Simulation summary

crystal	space group	functional	n_∞	high-frequency dielectric constant	optical constant n at 589 nm	zero-frequency electronic birefringence Δn(0)	optical birefringence at 589 nm	Abbe coefficient
Ba2PbSi2O10S	Pnma	r2SCAN shifted to the HSE06 gap	1.73	3.00	1.76	0.019	0.020	47